Boltzmann equation in r²SCAN+D4, with C's mass set to 28 run on Si3C2S2 (space group P-4m2), temperature: 300, mass of: C, mass: 28.0 finished: wave-like tunneling fraction of the lattice thermal conductivity at room temperature from the Boltzmann transport equation in r2SCAN with the mass of one element altered = 0.12 %, four-phonon scattering fraction for heat-carrying modes at room temperature from the Boltzmann transport equation with r2SCAN and an altered atomic mass for one element = 3.7 %, mean free path above which phonons carry half of the heat at room temperature (Boltzmann transport equation, r²SCAN, altered mass for one element) = 127.5 nm, r2SCAN phonon thermal conductivity in the a direction at room temperature from Boltzmann transport theory with one element's mass artificially altered = 146.15 W/(m·K), b-direction κph at room temperature from the Peierls–Boltzmann equation at the r²SCAN level, with one element assigned a different atomic mass = 146.15 W/(m·K), c-axis lattice thermal conductivity at room temperature from the Boltzmann transport equation in r2SCAN with the atomic mass of one element altered = 6.08 W/(m·K)
Boltzmann equation in r²SCAN, with C's mass set to 3 run on LuZnAlC2 (lutetium zinc aluminum carbide) (space group P3m1), temperature: 300, mass of: C, mass: 3.0 finished: wave-like tunneling fraction of the lattice thermal conductivity at room temperature from the Boltzmann transport equation in r2SCAN with the mass of one element altered = 0.49 %, four-phonon scattering fraction for heat-carrying modes at room temperature from the Boltzmann transport equation with r2SCAN and an altered atomic mass for one element = 4.8 %, mean free path above which phonons carry half of the heat at room temperature (Boltzmann transport equation, r²SCAN, altered mass for one element) = 108.2 nm, r2SCAN phonon thermal conductivity in the a direction at room temperature from Boltzmann transport theory with one element's mass artificially altered = 24.22 W/(m·K), b-direction κph at room temperature from the Peierls–Boltzmann equation at the r²SCAN level, with one element assigned a different atomic mass = 24.22 W/(m·K), c-axis lattice thermal conductivity at room temperature from the Boltzmann transport equation in r2SCAN with the atomic mass of one element altered = 17.01 W/(m·K)
Boltzmann equation in r²SCAN, with Sb's mass set to 50 run on wurtzite-derived Mg2SbN3 (space group Cmc21), temperature: 300, mass of: Sb, mass: 50.0 finished: wave-like tunneling fraction of the lattice thermal conductivity at room temperature from the Boltzmann transport equation in r2SCAN with the mass of one element altered = 0.51 %, four-phonon scattering fraction for heat-carrying modes at room temperature from the Boltzmann transport equation with r2SCAN and an altered atomic mass for one element = 2.8 %, mean free path above which phonons carry half of the heat at room temperature (Boltzmann transport equation, r²SCAN, altered mass for one element) = 158.0 nm, r2SCAN phonon thermal conductivity in the a direction at room temperature from Boltzmann transport theory with one element's mass artificially altered = 48.77 W/(m·K), b-direction κph at room temperature from the Peierls–Boltzmann equation at the r²SCAN level, with one element assigned a different atomic mass = 53.81 W/(m·K), c-axis lattice thermal conductivity at room temperature from the Boltzmann transport equation in r2SCAN with the atomic mass of one element altered = 64.61 W/(m·K)
Boltzmann equation in r²SCAN, with Be's mass set to 65.4 run on ZnBeO2 (zinc beryllium oxide) (space group I-42d), temperature: 300, mass of: Be, mass: 65.4 finished: wave-like tunneling fraction of the lattice thermal conductivity at room temperature from the Boltzmann transport equation in r2SCAN with the mass of one element altered = 1.36 %, four-phonon scattering fraction for heat-carrying modes at room temperature from the Boltzmann transport equation with r2SCAN and an altered atomic mass for one element = 4.5 %, mean free path above which phonons carry half of the heat at room temperature (Boltzmann transport equation, r²SCAN, altered mass for one element) = 138.7 nm, r2SCAN phonon thermal conductivity in the a direction at room temperature from Boltzmann transport theory with one element's mass artificially altered = 31.67 W/(m·K), b-direction κph at room temperature from the Peierls–Boltzmann equation at the r²SCAN level, with one element assigned a different atomic mass = 31.67 W/(m·K), c-axis lattice thermal conductivity at room temperature from the Boltzmann transport equation in r2SCAN with the atomic mass of one element altered = 25.96 W/(m·K)
Boltzmann equation in r²SCAN, with Ca's mass set to 24.3 run on CaMg2N2 (calcium magnesium nitride) (space group P-3m1), temperature: 300, mass of: Ca, mass: 24.3 finished: wave-like tunneling fraction of the lattice thermal conductivity at room temperature from the Boltzmann transport equation in r2SCAN with the mass of one element altered = 2.42 %, four-phonon scattering fraction for heat-carrying modes at room temperature from the Boltzmann transport equation with r2SCAN and an altered atomic mass for one element = 6.9 %, mean free path above which phonons carry half of the heat at room temperature (Boltzmann transport equation, r²SCAN, altered mass for one element) = 17.1 nm, r2SCAN phonon thermal conductivity in the a direction at room temperature from Boltzmann transport theory with one element's mass artificially altered = 18.13 W/(m·K), b-direction κph at room temperature from the Peierls–Boltzmann equation at the r²SCAN level, with one element assigned a different atomic mass = 18.13 W/(m·K), c-axis lattice thermal conductivity at room temperature from the Boltzmann transport equation in r2SCAN with the atomic mass of one element altered = 16.50 W/(m·K)
Boltzmann equation in r²SCAN, with Ir's mass set to 48 run on IrBO3 (space group R-3c), temperature: 300, mass of: Ir, mass: 48.0 finished: wave-like tunneling fraction of the lattice thermal conductivity at room temperature from the Boltzmann transport equation in r2SCAN with the mass of one element altered = 1.11 %, four-phonon scattering fraction for heat-carrying modes at room temperature from the Boltzmann transport equation with r2SCAN and an altered atomic mass for one element = 4.3 %, mean free path above which phonons carry half of the heat at room temperature (Boltzmann transport equation, r²SCAN, altered mass for one element) = 80.8 nm, r2SCAN phonon thermal conductivity in the a direction at room temperature from Boltzmann transport theory with one element's mass artificially altered = 65.83 W/(m·K), b-direction κph at room temperature from the Peierls–Boltzmann equation at the r²SCAN level, with one element assigned a different atomic mass = 65.83 W/(m·K), c-axis lattice thermal conductivity at room temperature from the Boltzmann transport equation in r2SCAN with the atomic mass of one element altered = 64.64 W/(m·K)
Boltzmann equation in r²SCAN, with Zr's mass set to 178.5 run on SnIn3Ni4Zr4Li3 (space group R3m), temperature: 300, mass of: Zr, mass: 178.5 finished: wave-like tunneling fraction of the lattice thermal conductivity at room temperature from the Boltzmann transport equation in r2SCAN with the mass of one element altered = 1.98 %, four-phonon scattering fraction for heat-carrying modes at room temperature from the Boltzmann transport equation with r2SCAN and an altered atomic mass for one element = 4.6 %, mean free path above which phonons carry half of the heat at room temperature (Boltzmann transport equation, r²SCAN, altered mass for one element) = 56.8 nm, r2SCAN phonon thermal conductivity in the a direction at room temperature from Boltzmann transport theory with one element's mass artificially altered = 7.44 W/(m·K), b-direction κph at room temperature from the Peierls–Boltzmann equation at the r²SCAN level, with one element assigned a different atomic mass = 7.44 W/(m·K), c-axis lattice thermal conductivity at room temperature from the Boltzmann transport equation in r2SCAN with the atomic mass of one element altered = 7.90 W/(m·K)
Boltzmann equation in r²SCAN, with Sn's mass set to 70 run on ZnGa2SnN4 (space group I-4), temperature: 300, mass of: Sn, mass: 70.0 finished: wave-like tunneling fraction of the lattice thermal conductivity at room temperature from the Boltzmann transport equation in r2SCAN with the mass of one element altered = 0.15 %, four-phonon scattering fraction for heat-carrying modes at room temperature from the Boltzmann transport equation with r2SCAN and an altered atomic mass for one element = 3.6 %, mean free path above which phonons carry half of the heat at room temperature (Boltzmann transport equation, r²SCAN, altered mass for one element) = 313.2 nm, r2SCAN phonon thermal conductivity in the a direction at room temperature from Boltzmann transport theory with one element's mass artificially altered = 72.16 W/(m·K), b-direction κph at room temperature from the Peierls–Boltzmann equation at the r²SCAN level, with one element assigned a different atomic mass = 72.16 W/(m·K), c-axis lattice thermal conductivity at room temperature from the Boltzmann transport equation in r2SCAN with the atomic mass of one element altered = 73.01 W/(m·K)
Boltzmann equation in r²SCAN, with Pt's mass set to 75 run on CaPt3O6 (space group Cmmm), temperature: 300, mass of: Pt, mass: 75.0 finished: wave-like tunneling fraction of the lattice thermal conductivity at room temperature from the Boltzmann transport equation in r2SCAN with the mass of one element altered = 0.55 %, four-phonon scattering fraction for heat-carrying modes at room temperature from the Boltzmann transport equation with r2SCAN and an altered atomic mass for one element = 4.5 %, mean free path above which phonons carry half of the heat at room temperature (Boltzmann transport equation, r²SCAN, altered mass for one element) = 160.8 nm, r2SCAN phonon thermal conductivity in the a direction at room temperature from Boltzmann transport theory with one element's mass artificially altered = 42.15 W/(m·K), b-direction κph at room temperature from the Peierls–Boltzmann equation at the r²SCAN level, with one element assigned a different atomic mass = 37.98 W/(m·K), c-axis lattice thermal conductivity at room temperature from the Boltzmann transport equation in r2SCAN with the atomic mass of one element altered = 52.14 W/(m·K)
Boltzmann equation in r²SCAN+rVV10, with Po's mass set to 79 run on Be5PoTe4 (space group R3m), temperature: 300, mass of: Po, mass: 79.0 finished: wave-like tunneling fraction of the lattice thermal conductivity at room temperature from the Boltzmann transport equation in r2SCAN with the mass of one element altered = 0.24 %, four-phonon scattering fraction for heat-carrying modes at room temperature from the Boltzmann transport equation with r2SCAN and an altered atomic mass for one element = 12.6 %, mean free path above which phonons carry half of the heat at room temperature (Boltzmann transport equation, r²SCAN, altered mass for one element) = 151.2 nm, r2SCAN phonon thermal conductivity in the a direction at room temperature from Boltzmann transport theory with one element's mass artificially altered = 66.26 W/(m·K), b-direction κph at room temperature from the Peierls–Boltzmann equation at the r²SCAN level, with one element assigned a different atomic mass = 66.26 W/(m·K), c-axis lattice thermal conductivity at room temperature from the Boltzmann transport equation in r2SCAN with the atomic mass of one element altered = 35.76 W/(m·K)
Boltzmann equation in r²SCAN, with Ho's mass set to 88.9 run on HoYO4 (space group Cm), temperature: 300, mass of: Ho, mass: 88.9 finished: wave-like tunneling fraction of the lattice thermal conductivity at room temperature from the Boltzmann transport equation in r2SCAN with the mass of one element altered = 1.13 %, four-phonon scattering fraction for heat-carrying modes at room temperature from the Boltzmann transport equation with r2SCAN and an altered atomic mass for one element = 3.7 %, mean free path above which phonons carry half of the heat at room temperature (Boltzmann transport equation, r²SCAN, altered mass for one element) = 40.6 nm, r2SCAN phonon thermal conductivity in the a direction at room temperature from Boltzmann transport theory with one element's mass artificially altered = 18.47 W/(m·K), b-direction κph at room temperature from the Peierls–Boltzmann equation at the r²SCAN level, with one element assigned a different atomic mass = 18.35 W/(m·K), c-axis lattice thermal conductivity at room temperature from the Boltzmann transport equation in r2SCAN with the atomic mass of one element altered = 15.77 W/(m·K)
Boltzmann equation in r²SCAN+rVV10, with Sr's mass set to 40 run on Sr2PrY2As4Br (space group R-3m), temperature: 300, mass of: Sr, mass: 40.0 finished: wave-like tunneling fraction of the lattice thermal conductivity at room temperature from the Boltzmann transport equation in r2SCAN with the mass of one element altered = 2.99 %, four-phonon scattering fraction for heat-carrying modes at room temperature from the Boltzmann transport equation with r2SCAN and an altered atomic mass for one element = 12.9 %, mean free path above which phonons carry half of the heat at room temperature (Boltzmann transport equation, r²SCAN, altered mass for one element) = 20.6 nm, r2SCAN phonon thermal conductivity in the a direction at room temperature from Boltzmann transport theory with one element's mass artificially altered = 5.34 W/(m·K), b-direction κph at room temperature from the Peierls–Boltzmann equation at the r²SCAN level, with one element assigned a different atomic mass = 5.34 W/(m·K), c-axis lattice thermal conductivity at room temperature from the Boltzmann transport equation in r2SCAN with the atomic mass of one element altered = 2.18 W/(m·K)
Boltzmann equation in r²SCAN+rVV10, with Au's mass set to 107.9 run on AgAuGa2Te4 (silver gold gallium telluride) (space group I-4), temperature: 300, mass of: Au, mass: 107.9 finished: wave-like tunneling fraction of the lattice thermal conductivity at room temperature from the Boltzmann transport equation in r2SCAN with the mass of one element altered = 14.97 %, four-phonon scattering fraction for heat-carrying modes at room temperature from the Boltzmann transport equation with r2SCAN and an altered atomic mass for one element = 34.3 %, mean free path above which phonons carry half of the heat at room temperature (Boltzmann transport equation, r²SCAN, altered mass for one element) = 9.8 nm, r2SCAN phonon thermal conductivity in the a direction at room temperature from Boltzmann transport theory with one element's mass artificially altered = 0.77 W/(m·K), b-direction κph at room temperature from the Peierls–Boltzmann equation at the r²SCAN level, with one element assigned a different atomic mass = 0.77 W/(m·K), c-axis lattice thermal conductivity at room temperature from the Boltzmann transport equation in r2SCAN with the atomic mass of one element altered = 0.66 W/(m·K)
Boltzmann equation in r²SCAN, with Ca's mass set to 178.5 run on CaHfNi2Sb2 (calcium hafnium nickel antimonide) (space group I-42d), temperature: 300, mass of: Ca, mass: 178.5 finished: wave-like tunneling fraction of the lattice thermal conductivity at room temperature from the Boltzmann transport equation in r2SCAN with the mass of one element altered = 3.55 %, four-phonon scattering fraction for heat-carrying modes at room temperature from the Boltzmann transport equation with r2SCAN and an altered atomic mass for one element = 3.8 %, mean free path above which phonons carry half of the heat at room temperature (Boltzmann transport equation, r²SCAN, altered mass for one element) = 45.7 nm, r2SCAN phonon thermal conductivity in the a direction at room temperature from Boltzmann transport theory with one element's mass artificially altered = 5.56 W/(m·K), b-direction κph at room temperature from the Peierls–Boltzmann equation at the r²SCAN level, with one element assigned a different atomic mass = 5.56 W/(m·K), c-axis lattice thermal conductivity at room temperature from the Boltzmann transport equation in r2SCAN with the atomic mass of one element altered = 4.80 W/(m·K)